HSE12 run on Cs2CaCd2S4 [C2/m], (010) surface, 8.4 Å film finished: conduction band minimum below the vacuum level = 2.26 eV
PBEsol run on In5N2P3(010) surface [Cm], d_slab = 3.9 Å finished: conduction band minimum below the vacuum level = 3.86 eV
HSEsol run on CuTa2O6(100) surface [P-1], d_slab = 7.3 Å (remark: not the ground state) finished: conduction band minimum below the vacuum level = 4.29 eV
HSE06 run on CsInBr2(001) surface [C2/c], d_slab = 16.7 Å finished: conduction band minimum below the vacuum level = 1.83 eV
optPBE-vdW run on Ag2HgGeS2Se2(110) surface [Fmm2], d_slab = 11.5 Å finished: conduction band minimum below the vacuum level = 5.26 eV
HSE06 run on Bi2O2S(100) surface [Pnnm], d_slab = 5.7 Å finished: conduction band minimum below the vacuum level = 3.74 eV
LDA run on Sb2SSeTe, atomically thin sheet (remark: doubtful) finished: conduction band minimum below the vacuum level = 5.03 eV
HSE06 run on Li4CuNCl2 [Immm], (100) surface, 9.0 Å film finished: conduction band minimum below the vacuum level = 2.79 eV
HISS run on LiGaSi2O6(001) surface [C2/c], d_slab = 9.9 Å finished: conduction band minimum below the vacuum level = 3.02 eV
HISS run on CdGa2HfO6(11-20) surface [P-3m1], d_slab = 5.1 Å finished: conduction band minimum below the vacuum level = 2.91 eV
LDA run on Cd3Zn2S5, (100) film, about 8 Å thick ({110} on the underlying cubic axes), with Te for the outermost S finished: conduction band minimum below the vacuum level = 3.95 eV
HSE06 run on Sr3Cu2O5(010) surface [Immm], d_slab = 5.9 Å finished: conduction band minimum below the vacuum level = 3.09 eV